Simulation summary

Within r2SCAN+rVV10, amorphous Nb80Ti20 oxide (remark: a learned potential made the glass) is found to have a mean coordination of the cations of 5.628, a mean bond length of 1.955 Å and a formation energy of -2.916 eV/atom.
Within r2SCAN+rVV10, 75.4Nb$_{2}$O$_{5}$–14GeO$_{2}$–10.5TiO$_{2}$ glass (mol%) (remark: a learned potential made the glass) is found to have a mean coordination of the cations of 5.446, a mean bond length of 1.935 Å and a formation energy of -2.784 eV/atom.
Within r2SCAN+rVV10, 93Nb$_{2}$O$_{5}$–7Ta$_{2}$O$_{5}$ glass (mol%) (remark: a learned potential made the glass) is found to have a mean coordination of the cations of 5.536, a mean bond length of 1.959 Å and a formation energy of -2.843 eV/atom.